First-principles data

Crystal & Space group & Functional & Result \\
\hline
HgPrCsSe$_3$ & Cmcm, No. 63 & r2SCAN+rVV10 & distance to the next valence band 0.02 eV \\
MgScGe & P$\bar{6}$2m, No. 189 & r²SCAN & colour CIELAB (L*) 77; colour CIELAB (a*) -1; colour CIELAB (b*) -3; colour CIELAB (C*) 3 \\
AlZnIr$_2$Co$_2$Ti$_2$ & P$\bar{4}$m2, No. 115 & r²SCAN & calculated band gap 0.00 eV \\
Rb8Ga5H15 & Fd-3 & r²SCAN & mean Bader charge (Rb) 0.81 e; mean Bader charge (Ga) 0.42 e; mean Bader charge (H) -0.57 e \\
La$_2$Ba$_2$Ge$_4$O$_{13}$ & C2/c, No. 15 & r²SCAN & electrons per atom (filled shells, Ba 5p) 5.9; band centre from the valence band top (filled shells, Ba 5p) -10.01 eV; electrons per atom (filled shells, La 5d) 1.1; band centre from the valence band top (filled shells, La 5d) -2.13 eV; electrons per atom (filled shells, La 4f) 0.2; band centre from the valence band top (filled shells, La 4f) -1.18 eV \\
Rh$_3$TaTi$_2$ & P4/mmm, No. 123 & r²SCAN & colour CIELAB (L*) 78; colour CIELAB (a*) 0.00; colour CIELAB (b*) 2; colour CIELAB (C*) 2 \\
Nb$_4$BBi$_2$ & I4/m, No. 87 & r²SCAN & states at the Fermi level per eV per atom of its element (Nb 4d) 0.41; states at the Fermi level per eV per atom of its element (B 2p) 0.044; states at the Fermi level per eV per atom of its element (Bi 6s) 0.021; states at the Fermi level per eV per atom of its element (Bi 6p) 0.16 \\
K2CO3 & P21/c & r²SCAN & mean Bader basin volume (K) 19.1 Å³; mean Bader basin volume (C) 3.6 Å³; mean Bader basin volume (O) 16.9 Å³ \\
TiGa$_2$O$_5$ & P2$_1$, No. 4 & r²SCAN & r2SCAN gap without the coupling 3.59 eV \\
TaZr$_3$C$_2$N$_2$ & R$\bar{3}$m, No. 166 & r²SCAN & resistivity times mean free path along worst axis 10.4 ×10⁻¹⁶ Ω m² \\
PtIrTaTi & I$\bar{4}$m2, No. 119 & r²SCAN & states at the Fermi level 0.78 per eV per atom \\
Ru$_4$Cu$_3$O$_{12}$ & Im$\bar{3}$, No. 204 & r2SCAN+U & interband ε2 (0.5 eV) 5.6; interband ε2 (0.75 eV) 4.4; interband ε2 (1 eV) 1.7; interband ε2 (1.25 eV) 1.6; interband ε2 (1.5 eV) 5.5; interband ε2 (2 eV) 7.1 \\